Calculated properties

Calculations on a top Zr atom (originally bonded to 6 F; already out on the surface, 6.4 Å from its lattice site) carrying 1 NMe2 (the surface has 1 F fewer) on fluorinated (-111) facet of m-ZrO2 carrying 18.0 F per square nanometre (with surface reconstruction, 1.33 nm² surface cell) with r2SCAN+rVV10 (remark: includes a rearrangement of the surface; the surface has many rebuilt forms, and lower ones may exist; the surface is metastable, as it has a lower form) yield an atomic charge of Zr from Bader analysis of 2.67 e, a total ligand charge from Bader analysis of -0.40 e, a displacement of the Zr atom away from the surface of -0.50 Å, a smallest bond length linking the zirconium atom to the surface of 2.12 Å and a CN of Zr to the surface (remaining bonds, excluding ligands) of 4.
With r2SCAN+rVV10, we obtain for the added Zr atom (originally bonded to 6 F) carrying 1 NH2 (the surface has 1 F fewer) on β-ZrF4(100) bearing one additional ZrF4 unit (lateral cell area of 1.54 nm²) an atomic charge of Zr from Bader analysis of 2.80 e, a total ligand charge from Bader analysis of -0.55 e, a displacement of the Zr atom away from the surface of 0.03 Å, a smallest bond length linking the zirconium atom to the surface of 2.09 Å and a CN of Zr to the surface (remaining bonds, excluding ligands) of 3.